formula & space group & functional & remark & result \\
\hline
lithium osmate & R-3c & DFT (r2SCAN) & has imaginary modes; without LO-TO splitting & highest-frequency Γ mode without LO–TO splitting 780 cm^-1 \\
AgSe2Tb & I41md & r²SCAN + SOC & The undoped crystal's own electrons and holes change the coefficient by 10 μV/K or more up to 10¹⁸ per cm³ at 900 K, and the second set's often at heavier doping and lower temperature too. Those values hang on the gap, and on giving electrons and holes the same relaxation time. r2SCAN usually makes a gap too narrow. In the DFT code and without spin-orbit coupling, HSE06 gives these bands a gap of 1.43 eV & thermoelectric power of the undoped crystal at 600 K with density-of-states scattering -786 μV K⁻¹; thermoelectric power of the undoped crystal at 900 K with density-of-states scattering -506 μV K⁻¹ \\
DyAs & Fm-3m & DFT (r2SCAN) & - & mean force-constant self-term for Dy 120 N/m; mean force-constant self-term for As 123 N/m \\
AuIn3O6 & P-1 & DFT (r2SCAN) & - & highest phonon frequency ω_max 686 cm^-1; zone-center wavenumber ν_LO of the highest longitudinal mode 686 cm^-1; mean vibrational frequency 328 cm^-1; Debye temperature from the first moment of the phonon density of states 630 K; width of the widest forbidden frequency range between phonon bands 18 cm^-1; zero-point energy correction 61.1 meV per atom \\
ZnAl2TeSe3 & P1 & r²SCAN+rVV10 and r²SCAN & signs depend on the cell's orientation & e11 -0.03 C/m²; e12 -0.04 C/m²; e13 -0.03 C/m²; e14 0.08 C/m²; e15 0.03 C/m²; e16 0.00 C/m² \\
CaN2OW & P1 & r²SCAN + SOC & The undoped crystal's own electrons and holes change the coefficient by 10 μV/K or more up to 10¹⁸ per cm³ at 900 K, and the second set's often at heavier doping and lower temperature too. Those values hang on the gap, and on giving electrons and holes the same relaxation time. r2SCAN usually makes a gap too narrow. HSE06 gives these bands a gap of 1.62 eV & undoped Seebeck coefficient at 600 K -120 μV K⁻¹; undoped Seebeck coefficient at 900 K -84 μV K⁻¹ \\
C3Ho2Mo2 & C2/m & r²SCAN + SOC & The undoped crystal's own electrons and holes change the coefficient by 10 μV/K or more up to 10²¹ per cm³ at 300 K, up to 10²¹ at 600 K and up to 10²¹ at 900 K, and the second set's often at heavier doping and lower temperature too. Those values, of which some even have their sign reversed, hang on the overlap, and on giving electrons and holes the same relaxation time. r2SCAN can close a real gap & n_i at 300 K 1.7e+21 cm^-3; n_i at 600 K 1.8e+21 cm^-3; n_i at 900 K 2e+21 cm^-3 \\
In3O6V & R-3 & r²SCAN+U & has imaginary modes & largest imaginary phonon frequency -128 cm^-1; highest phonon frequency ω_max 669 cm^-1 \\